Simulation summary

Within r2SCAN, Zn2Sn2As3N [C2] (at 600 K) is found to have a phonon thermal conductivity along the a axis of 4.7 W/mK, a κL,b of 4.4 W/mK and a phonon thermal conductivity parallel to c of 4.4 W/mK.
Within r2SCAN, α-Na2PtO3 [C2/c] (at T = 300 K) is found to have a phonon thermal conductivity along the a axis of 13 W/mK, a κL,b of 13 W/mK and a phonon thermal conductivity parallel to c of 4.5 W/mK.
VOF [P21] (at 300 K) was studied in r2SCAN+U, where its κ_lat equals 14 W/mK, its phonon thermal conductivity of the isotopically pure crystal equals 14 W/mK, its lattice contribution to the thermal conductivity with 100 nm grains equals 9.2 W/mK, its thermal diffusivity of the lattice equals 4.6 mm²/s, its constant-volume heat capacity equals 2.93 MJ/(m³ K) and its heat-capacity-weighted relative anharmonic linewidth (% of phonon frequency) equals 1.1.
CuTi2O5 [C2/c] (at 300 K) was studied in r2SCAN, where its phonon thermal conductivity along the a axis equals 5.0 W/mK, its κL,b equals 4.8 W/mK and its phonon thermal conductivity parallel to c equals 6.9 W/mK.
Fe2GeS4 [Pnma] (at 300 K) was studied in r2SCAN, where its phonon thermal conductivity along the a axis equals 1.7 W/mK, its κL,b equals 2.4 W/mK and its phonon thermal conductivity parallel to c equals 3.0 W/mK.
pyrophanite (MnTiO3) [R-3] (at 600 K) was studied in r2SCAN+U, where its phonon thermal conductivity along the a axis equals 4.5 W/mK, its κL,b equals 4.5 W/mK and its phonon thermal conductivity parallel to c equals 3.7 W/mK.
W5Ge3 [I4/mcm] (at 600 K) was studied in r2SCAN (remark: metallic, and in good metals electrons carry most of the heat; the lattice part leaves out scattering by electrons, so may be too high), where its κ_lat equals 2.3 W/mK, its phonon thermal conductivity of the isotopically pure crystal equals 2.4 W/mK, its lattice contribution to the thermal conductivity with 100 nm grains equals 2.0 W/mK, its thermal diffusivity of the lattice equals 0.86 mm²/s, its constant-volume heat capacity equals 2.70 MJ/(m³ K) and its heat-capacity-weighted relative anharmonic linewidth (% of phonon frequency) equals 3.2.
Within r2SCAN+U, AgNiF3 [Pnma] (at T = 300 K) is found to have a κ_lat of 1.6 W/mK, a phonon thermal conductivity of the isotopically pure crystal of 1.7 W/mK, a lattice contribution to the thermal conductivity with 100 nm grains of 1.5 W/mK, a thermal diffusivity of the lattice of 0.54 mm²/s, a constant-volume heat capacity of 3.03 MJ/(m³ K) and a heat-capacity-weighted relative anharmonic linewidth (% of phonon frequency) of 7.0.
Within r2SCAN+U, Ca2CrTaO6 [P21/c] (at 300 K) is found to have a κ_lat of 6.9 W/mK, a phonon thermal conductivity of the isotopically pure crystal of 7.0 W/mK, a lattice contribution to the thermal conductivity with 100 nm grains of 4.5 W/mK, a thermal diffusivity of the lattice of 2.5 mm²/s, a constant-volume heat capacity of 2.79 MJ/(m³ K) and a heat-capacity-weighted relative anharmonic linewidth (% of phonon frequency) of 1.6.
Within r2SCAN+rVV10, MnGaSe3 [Cmc21] (at 300 K) (remark: metallic, and in good metals electrons carry most of the heat; the lattice part leaves out scattering by electrons, so may be too high) is found to have a phonon thermal conductivity along the a axis of 6.0 W/mK, a κL,b of 0.67 W/mK and a phonon thermal conductivity parallel to c of 4.6 W/mK.
Ba2MnZrSe5 [Cmc2_1] (at T = 300 K) was studied in r2SCAN+rVV10, where its κ_lat equals 1.3 W/mK, its phonon thermal conductivity of the isotopically pure crystal equals 1.3 W/mK, its lattice contribution to the thermal conductivity with 100 nm grains equals 1.0 W/mK, its thermal diffusivity of the lattice equals 0.89 mm²/s, its constant-volume heat capacity equals 1.42 MJ/(m³ K) and its heat-capacity-weighted relative anharmonic linewidth (% of phonon frequency) equals 3.0.
MnCN2 [R-3m] (at T = 300 K) was studied in r2SCAN, where its phonon thermal conductivity along the a axis equals 8.4 W/mK, its κL,b equals 8.4 W/mK and its phonon thermal conductivity parallel to c equals 12 W/mK.
Within r2SCAN+U, CoAsO4 [I4_1md] (at T = 600 K) is found to have a κ_lat of 16 W/mK, a phonon thermal conductivity of the isotopically pure crystal of 16 W/mK, a lattice contribution to the thermal conductivity with 100 nm grains of 11 W/mK, a thermal diffusivity of the lattice of 3.8 mm²/s, a constant-volume heat capacity of 4.10 MJ/(m³ K) and a heat-capacity-weighted relative anharmonic linewidth (% of phonon frequency) of 1.5.
CaY2O4 [Cmcm] (at 600 K) was studied in r2SCAN, where its phonon thermal conductivity along the a axis equals 3.4 W/mK, its κL,b equals 2.5 W/mK and its phonon thermal conductivity parallel to c equals 2.2 W/mK.
Ag3Ga2AlSe6 [I-4] (at T = 300 K) was studied in r2SCAN, where its phonon thermal conductivity along the a axis equals 0.75 W/mK, its κL,b equals 0.75 W/mK and its phonon thermal conductivity parallel to c equals 0.66 W/mK.
Within r2SCAN, MnGa2S4 [I-4] (at 300 K) is found to have a phonon thermal conductivity along the a axis of 10 W/mK, a κL,b of 10 W/mK and a phonon thermal conductivity parallel to c of 15 W/mK.